Calculated properties

Q: What does r2SCAN+rVV10 give for barium fluoride (111) [Fm-3m] deposited on cadmium sulfide (0001)A [P63mc], lattice match 2?
A: The ideal work of separation (W_sep) is 0.604 J/m^2, the minimum atom–atom distance between film and substrate is 2.37 Å and the interfacial dipole is -0.810 eV.

Q: What does r2SCAN+rVV10 give for RbO(011) [Immm] deposited on alumina(0001) [R-3c]?
A: The ideal work of separation (W_sep) is 1.29 J/m^2, the minimum atom–atom distance between film and substrate is 1.78 Å and the interfacial dipole is -2.50 eV.

Task: estimate the r2SCAN+rVV10 result for strontium manganite (111) [Pm-3m] deposited on disilicon dinitride oxide (110) [Cmc21].
Answer: ideal work of separation (W_sep) 2.23 J/m^2, minimum atom–atom distance between film and substrate 1.62 Å and interfacial dipole -2.18 eV

Q: What does r2SCAN+rVV10 give for lithium chloride (100) [Fm-3m] deposited on calcium peroxide (001) [I4/mmm]?
A: The ideal work of separation (W_sep) is 0.276 J/m^2, the minimum atom–atom distance between film and substrate is 2.83 Å and the interfacial dipole is 0.199 eV.

Task: estimate the r2SCAN+rVV10 result for Fm-3m LiBr(100) on R-3m RbLaO2(10-14).
Answer: ideal work of separation (W_sep) 0.673 J/m^2, minimum atom–atom distance between film and substrate 1.89 Å and interfacial dipole 2.45 eV

Task: estimate the r2SCAN+rVV10 result for P63/mmc Ru(0001) on Cmcm InPO4(010) (remark: this method failed a lab check: work of separation).
Answer: ideal work of separation (W_sep) 1.50 J/m^2

Q: What does r2SCAN+rVV10 give for strontium oxide (100) [Fm-3m] deposited on Ba4As2O(001) [I4/mmm]?
A: The ideal work of separation (W_sep) is 0.526 J/m^2, the minimum atom–atom distance between film and substrate is 2.70 Å and the interfacial dipole is -0.767 eV.

Task: estimate the r2SCAN+rVV10 result for Si2CN4(100) [Aea2] deposited on zinc thioaluminate (100) [Fd-3m].
Answer: ideal work of separation (W_sep) 1.22 J/m^2, minimum atom–atom distance between film and substrate 1.84 Å and interfacial dipole -0.619 eV